Simulation summary

r²SCAN+rVV10 gives the reaction Si-N + H2 → Si-H + H-N of one molecule with one Si-N bond in hydrogenated a-SiCN containing 21 atom % H (Si₄₆N₃₂C₂₆H₂₈ supercell) (at one 1.74 Å bond picked as typical, with the attacked Si bonded to 2 N and 2 C, and the leaving N to 3 Si at angles of 90° and 129° to the bond) (remark: this method missed its lab check on reaction energies; the glass is a bond-switching model; other bonds change too; this glass's gap and easiest reactions may be those of defects; the attacked bond doesn't fully break) a ΔGr (T = 25 °C, pi = 1 bar for every gas) of 2.21 eV, a ΔGr (T = 400 °C, pi = 1 bar for every gas) of 2.73 eV and a ΔGr (T = 900 °C, pi = 1 bar for every gas) of 3.44 eV.

HSE06 on r²SCAN+rVV10 geometries gives polar orthorhombic (Pca21) HfO2 with Sc on 6.25% of the cation sites and compensating vacancies on 1.56% of the O sites ((111) film at +3% biaxial strain, one quasi-random Hf30Sc2O63 cell, uniform polarization reversal with oxygen crossing the cation planes, through Pbcm) (remark: not checked against measurements) a polarization switching barrier of 208.6 meV per formula unit.

PBEsol on HSE06 geometries predicts that La on the Zr site next to the O vacancy in zircon (ZrSiO₄) (charge +2, spin 1/2, about C1 symmetry, nucleus: Si with 4 O at 1.61 to 1.65 Å, 2.89 Å from the atom with the most spin) (remark: the defect's images may have set the spin's place) has an integrated spin magnetization in the atom's Voronoi volume of -0.002 electrons.

r²SCAN predicts that vacancy-mediated migration of Rh in NbSi₂ [P6₂22] (on Si's site, paired with a vacancy of Si) has a Bader charge on Rh at the saddle point of -0.96 e, a m_Rh at the TS of 0 μB, a V_rel (saddle point) of 4.3 Å³, a nearest rhodium-silicon distance at the transition state of 2.41 angstrom and a nearest rhodium-niobium distance at the transition state of 2.68 angstrom.

LAK on r²SCAN geometries predicts that Sn-doped InAs (F-43m, 6.25% of As sites substituted, 1.1×10²¹ cm⁻³) (periodic array of neutral dopants, at the undoped r2SCAN+rVV10 lattice, no spin-orbit coupling) (remark: not checked against measurements) has a ΔE_VBM (doped minus undoped, host cores aligned) of 0.335 eV, a valence-band-edge spectral weight after doping of 77 %, a Sn share of the VB edge of 17 %, an EC(doped) − EC(undoped) with the host cores aligned of 0.191 eV, an unfolded spectral weight of the conduction band minimum of 95 % and a percentage contribution of tin to the conduction band minimum (CBM) of 2.4 %.

DD-PBE0 on HSE06 geometries gives C on Al's site next to Zr on Al's site in α-Al2O3 [R-3c] (charge -1, spin 1/2, about C1 symmetry, nucleus: O with 3 Al at 1.76 to 1.84 Å, 2.49 Å from the atom with the most spin) (remark: this charge is never the stable one) an isotropic part of the ¹⁷O hyperfine tensor of -40.9 MHz, an electron–nuclear dipolar coupling constant T for ¹⁷O (A∥ = A_iso + 2T) of -7.06 MHz, a CQ(¹⁷O) of 2.68 MHz and an integrated spin magnetization in the atom's Voronoi volume of 0.044 electrons.

HSE06 predicts that Hf on the Ga site in 3C-GaP (charge 0, spin 1/2, about D2 symmetry, nucleus: Ga with 4 P at 2.35 to 2.36 Å, 3.9 Å from the atom with the most spin, mean of 4 alike, the lower in isotropic coupling's size of 2 such) (remark: the isotropic part lacks core polarization) has a principal value of A(⁶⁹Ga) closest to zero of 21.8 MHz, a middle principal value of A(⁶⁹Ga) by magnitude of 22.0 MHz and a gallium-69 hyperfine parameter along the principal axis of strongest coupling of 23.1 MHz.

r²SCAN gives an O atom (bonded to 4 In; 2.78 Å from the defect) at an O vacancy holding one H (charge +1; as H on metal; the missing O was bonded to 3 In and 1 Zn; nearest metals In at 2.1 Å, In at 2.2 Å, In at 2.6 Å, Zn at 3.3 Å and In at 3.4 Å) in non-crystalline In-Zn oxide of metal composition In:Zn = 5:1 (remark: not checked against measurements; a learned potential made the glass; without the cell's charged background, about 0.2 eV higher per unit of positive charge; with the core hole its sign may differ) an initial-state chemical shift of the O 1s binding energy from its mean in the defect-free film of 0.07 eV and an initial-state O 1s core-level shift (CLS) from the same atom's binding energy in the pristine structure of 0.12 eV.